First-principles data

compound  case  method  remark  shortest bond from adsorbate Co to surface Si [Å]  shortest bond from adsorbate Co to surface Co [Å]  shortest bond from adsorbate N to surface Si [Å]  shortest bond from adsorbate N to surface Co [Å]  longest C-C bond length within the adsorbate [Å]  longest C-N bond length within the adsorbate [Å]
Co(iPr-amd)2 adsorbed on Co/Si-terminated CoSi(100) precovered with 2.6 CH3 per nm²  1.56 nm² cell, iPr-amd: N,N'-diisopropylacetamidinate  rev-vdW-DF2  a bond is so stretched that an adsorbate may be little more than its pieces  2.23  2.51  1.87  2.02  1.55  1.50